Crystal & Space group & Theory & Result \\
\hline
Sn6V6Y & P6/mmm & r2SCAN+rVV10 & E_f -0.30 eV per atom \\
AlSrBO4 & Cc & HSE06 hybrid DFT & volume per atom 11.7 Å³ per atom \\
CsClO4 & I41/amd & r2SCAN meta-GGA & total magnetic moment per atom 0.00 Bohr magnetons per atom \\
CoHgSe2 & I-42d & r2SCAN meta-GGA & E_f -0.28 eV per atom \\